DFT results

the gas-phase dissociative electron attachment e⁻ + AlBr3(NHMe2) → AlBr3⁻ + HNMe2; CCSD(T)//ωB97X-D3(BJ) (remark: not checked against measurements); thermodynamic threshold (T = 0 K): 0.34 eV
process BF2Br(g) + e⁻ → BFBr(g) + F⁺(g) + 2e⁻; ωB97M-V//ωB97X-D3(BJ) (remark: not checked against measurements); thermodynamic threshold (T = 0 K): 24.66 eV